Simulation summary

| Formula | Symmetry | System | lab value | Method | Remark | Result |
|---|---|---|---|---|---|---|
| In2Te3 | Fmm2 | - | In2Te3 (β, F-43m): formation enthalpy = -199 kJ/mol | rev-vdW-DF2 | - | energy of formation -0.2 eV per atom |
| triclinic CdGaAlSe3Te | P1 | - | - | DFT (LDA) | doubtful: it includes the strain energy of another functional's geometry | energy of formation -0.6 eV per atom |
| rhombohedral TlGaF6 | R-3 | fixed InGaF6 cell | - | DFT-PBEsol | - | bulk modulus 34 GPa |
| tetragonal UPd5Al2 | I4/mmm | ε_biax = +2.25% in the (110) plane | - | r2SCAN-L | - | density of states within about 0.2 eV of the Fermi level 0.743 states/eV per atom; spin polarisation near the Fermi level 69.08 %; largest spin moment on one atom 2.385 μB |
| trigonal BaBe2ZnB2O6F2 | P-3 | P = 2 GPa | - | PBE0 | - | calculated band gap 8.0 eV |
| orthorhombic CS2 | Pnma | P = 0.5 GPa | - | HSE06+D3 | - | calculated band gap 3.9 eV |
| CaCu2O2 | I41/amd | - | - | DFT-PBEsol | - | mean electron mass 0.22 electron masses |
| tetragonal C12H36Br2P4Tc | I-42m | P = 2 GPa | - | DFT-HSE06 | - | largest spin moment on one atom 0.855 μB |
| trigonal Pd7Au2 | P-31m | - | - | vdW-DF-cx | - | density of states within about 0.2 eV of the Fermi level 1.578 states/eV per atom |
| tetragonal Fe6SiGe | P4/mmm | ferromagnetic configuration | - | DFT-PBEsol | - | density of states within about 0.2 eV of the Fermi level 0.792 states/eV per atom; spin polarisation near the Fermi level -10.85 %; largest spin moment on one atom 2.545 μB |
| wurtzite CdS | P63mc | started as wurtzite | - | DFT (LDA) | - | energy relative to the P3m1 structure 0.81 meV/atom |
| monoclinic Ba2GeO4 | P21/c | fixed Sr2GeO4 cell | - | DFT-r2SCAN | - | calculated smallest direct gap 5.505 eV |
| monoclinic Ca4FeNi2C5 | C2/m | ε_biax = -3% in the (001) plane | - | MACE-MPA-0 (machine-learned potential) | not the ground state | energy relative to the unstrained cell 9.273 meV/atom; mean in-plane stress, positive in tension -3.291 GPa |
| triclinic FeCo3Pd | P-1 | - | - | DFT-PBEsol | - | lattice constant a 5.680 Å; lattice constant b 6.663 Å; lattice constant c 6.735 Å; density 9.755 g/cm³; mean distance to the nearest neighbour 2.454 Å; shortest distance from Fe to its first shell of neighbours 2.429 Å |
| orthorhombic Cs2Na2HfS4 | C222 | - | - | DFT-HSE06 | - | volume 35 Å³ per atom |
| La5TiSe4 | I4/m | - | - | DFT-HSE06 | - | energy of formation -1.6 eV per atom |
| tetragonal Ti2CrMo | P4/mmm | - | - | rMS-RPBEl | - | density of states within about 0.2 eV of the Fermi level 1.023 states/eV per atom; mean Fermi velocity 3.493 10⁵ m/s; spin polarisation near the Fermi level -22.41 %; largest spin moment on one atom 2.592 μB |
| Ti6CoCu | I4/mmm | - | - | SevenNet-l3i5 (machine-learned potential) | - | shear modulus (Hill average) 24.87 GPa; Young's modulus (Hill average) 69.66 GPa; elastic constant C11 180.1 GPa; elastic constant C12 104.6 GPa; elastic constant C13 109.2 GPa; elastic constant C33 109.6 GPa |
| monoclinic Cr5Te8 | C2/m | - | - | LAK | - | calculated band gap 0.0 eV |
| hexagonal ZrCr6Ge6 | P6/mmm | - | - | DFT-PBEsol | - | density of states within about 0.4 eV of the Fermi level 0.840 states/eV per atom |
| hexagonal ScGe3 | P63/mmc | - | - | DFT-PBEsol | - | volume 18 Å³ per atom |
| tetragonal SrTeSe2 | P4mm | - | - | DFT-PBEsol | - | volume 28 Å³ per atom |
| CoCu3Al3 | R3m | - | - | PET-OMat-S (machine-learned potential) | - | volume 13 Å³ per atom |
| layered perovskite Sr2MoO4 | - | +3.6% shear deformation between [110] and [001] | - | v2-sregTM | - | density of states within about 0.2 eV of the Fermi level 0.361 states/eV per atom |